Computed values

When an isolated system of one neutral nickel atom and one neutral rhenium atom (lowest-energy state found, with respect to the isolated atoms) is calculated with scalar-relativistic PBE0 (remark: not checked against measurements; lacks spin-orbit coupling, which matters here), the interaction energy (1.6 Å apart) is 5.357 eV, the interaction energy (1.8 Å apart) is 0.548 eV and the interaction energy (2 Å apart) is -1.069 eV.

When an In atom (neighbours O at 2.12, 2.14, 2.22, 2.23, 2.24 and 2.29 Å; nearest metal Ga at 3.03 Å; 3.29 Å from the defect) at interstitial H (charge +1; as a hydroxyl; nearest metals Ga at 2.4 Å, In at 2.5 Å, Ga at 2.7 Å, Ga at 2.8 Å and In at 3.2 Å) in a-InGaZnO (In:Ga:Zn = 2:2:1) is calculated with LAK ΔSCF on r2SCAN geometries (remark: not checked against measurements; a learned potential made the glass; without the cell's charged background, about 0.2 eV higher per unit of positive charge), the core-level In 3d binding-energy shift (relative to its element's mean in the defect-free film) is -0.20 eV.

When the reaction Al(N(CH3)2)2(EtCp)* → Al(N(CH3)2)(EtCp)* + N(CH3)2* on Al-terminated RuAl(100) is calculated with optB88-vdW//rev-vdW-DF2 (remark: the same calculation in rev-vdW-DF2 missed its lab check), the activation barrier from the adsorbed reactant is 0.88 eV and the energy of the transition state relative to the gas-phase reactant is -2.49 eV.

When a B atom (in B2H5; bonded to 3 H and B, and to 2 Mo of the surface) of reacted B2H6 (split into B2H5 (on Mo) and H (on Mo)) on clean Mo(110) surface (coverage 0.89 × 10¹⁴ cm⁻²) is calculated with PBEsol ΔSCF on r2SCAN+rVV10 geometries (remark: not checked against measurements; other products may be lower), the core-level B 1s binding-energy shift (relative to B bonded to 4 H and B in gaseous B2H6, after adding the adsorbate-free surface's work function) is -3.35 eV.

When SiH3(NMe2) adsorbed on α-cristobalite SiO2(101) with 4.9 single silanols per nm² (associative (non-dissociative) adsorption at 0.61 nm⁻²) is calculated with r2SCAN+rVV10, the deformation energy of the surface is 0.15 eV, the deformation energy of the adsorbate is 0.04 eV, the interaction energy of the deformed adsorbate and surface is -0.91 eV and the nonlocal dispersion term of the adsorption energy is -0.25 eV.

We ran ωB97M(2)//PBE0-D3(BJ) on the gas-phase reaction GaH2(iBu) → GaH + isobutane (remark: not checked against measurements) and found that its reaction enthalpy at 298 K is 46.5 kJ/mol.

When the (211) surface of antipolar orthorhombic (Pbca) HfO2 (long axis a, with water at a chemical potential of -1.0 eV from a free molecule's energy at 0 K, lowest termination found) is calculated with r2SCAN+rVV10 (remark: this method missed its lab check), the surface energy is 1.18 J/m².

When a BaTiO3(001) thin-film capacitor (polar tetragonal P4mm phase) with Ir-terminated IrAl(001) electrodes at zero bias (short circuit) (monodomain ferroelectric of 17 cation planes with BaO terminations, CsCl-type IrAl epitaxially strained to it, atomically sharp interfaces) is calculated with PBEsol on r2SCAN+rVV10 geometries (remark: not checked against measurements; the electrode is strained by up to 6.2%; carriers spilled into the film in r2SCAN+rVV10, so barriers and fields reflect a pinned band edge, not the interface), the out-of-plane electric field in the film (negative if it opposes the polarization) is 2.6 MV/cm.

When the (11-23)[1-100] symmetric tilt grain boundary in hcp Hf is calculated with RPBE (remark: the same calculation in r2SCAN missed its lab check; the boundary is a wide layer), the grain boundary energy is 0.877 J/m².

When an isolated pair of neutral Lu and Os atoms (lowest electronic state found, head-on collision, by centre-of-mass energy) is calculated with scalar-relativistic LDA (remark: not checked against measurements; lacks spin-orbit coupling, which matters here), the distance of closest approach (at 1 eV) is 1.690 Å, the distance of closest approach (at 3 eV) is 1.644 Å, the distance of closest approach (at 10 eV) is 1.538 Å, the distance of closest approach (at 30 eV) is 1.388 Å and the distance of closest approach (at 100 eV) is 1.177 Å.

When bulk GaAs (F-43m) in which 1.56% of the arsenic sites are occupied by nitrogen (impurity density 3.4×10²⁰ cm⁻³) (periodic neutral impurities, r2SCAN lattice of the undoped host) is calculated with r2SCAN meta-GGA (remark: not checked against measurements), the calculated change in the band gap from the dopants' lattice strain alone is 0.078 eV.

When La-doped brookite TiO2 (2 La on Ti sites and 1 oxygen vacancy per 16 f.u.) (relaxed to zero stress, lowest-energy configuration sampled, SG P1) is calculated with HSE06 on r2SCAN+rVV10 geometries (remark: not checked against measurements; the brookite cell is partly reconstructed; the brookite cell's phonons weren't tested), the calculated band gap is 4.10 eV.